[r2SCAN+rVV10] hexagonal wurtzite ZnO(0001) surface hydroxylated with 5.6 bridge-bonded OH per nm², reaction O-SnMe(NMe2)2* + H2O → O-SnMe(NMe2)(OH)* + HNMe2 (co-reactant's ligand exchange; following O-H* + SnMe(NMe2)3 → O-SnMe(NMe2)2* + HNMe2; the grafted Sn is bonded to one O and one OH of the surface), surface supercell of 1.08 nm² (remark: the polar slab has an unscreened field; the reference surface relaxed to a lower form; the surface rearranged as it relaxed): interatomic distance of the newly created Sn-O bond in the reaction product = 2.12 Å, interatomic distance of the newly created H-O bond in the reaction product = 0.98 Å
[r2SCAN+rVV10] α-cristobalite SiO₂(101) surface with 4.9 single silanol groups/nm², reaction O-H* + SnBr4 → O-SnBr3* + HBr (first ligand exchange), simulation cell of area 1.63 nm²: Sn–O interatomic distance for the new bond in the product structure = 1.95 Å